Calculated properties

| formula | case | theory | remark | wavenumber of the soft transverse optical phonon polarised along a [1/cm] | soft-mode frequency ωs in the b direction [1/cm] | soft-mode wavenumber along c [1/cm] | relative contribution of the soft mode to the lattice dielectric constant along a | soft-mode fraction of the ionic dielectric tensor component ε_ion,bb | soft-mode share of the c-axis lattice permittivity |
|---|---|---|---|---|---|---|---|---|---|
| nitrogen-doped TiO2 (anatase) with oxygen vacancies (O sites per 8 f.u.: 2 substituted, 1 empty) | most stable ordering identified (C2/m), optimized at zero stress, undistorted anatase axes labeled so that a ≤ b | DFT-LDA | the same calculation in r2SCAN+rVV10 missed its lab check | 283 | 53 | 348 | 0.42 | 0.19 | 0.23 |
| SrSnO3 with the perovskite structure | (001)-oriented film under -3% biaxial strain, space group I4/mcm, pseudocubic setting with a ≤ b | r2SCAN+rVV10 | this method missed its lab check; r2SCAN+rVV10 missed a lab check of how strain shifts anatase's soft mode | 147 | 147 | 264 | 0.40 | 0.40 | 0.84 |
| SrTiO3/LaAlO3 superlattice (perovskite structure, (110) orientation) | 3 and 1 cation planes in turn, stress-free, space group Pmma, pseudocubic axes a ≤ b | r2SCAN+rVV10 | this method missed its lab check; omits the quantum motion that keeps real SrTiO3 non-polar | 109 | 109 | 81 | 0.24 | 0.24 | 0.34 |
| rutile TiO2 with 2 La for Ti and 2 interstitial H in 8 formula units | lowest arrangement found, stress-free, space group P1, the ideal rutile cell's axes a ≤ b | GGA-PBEsol | the same calculation in r2SCAN+rVV10 missed its lab check; the rutile cell is probably only metastable; the rutile cell is partly reconstructed; functionals disagree on whether it's polar; the cell is polar, so this may be a frozen ferroelectric's response; undoped rutile TiO2 comes out much too soft | 143 | 133 | 231 | 0.12 | 0.10 | 0.11 |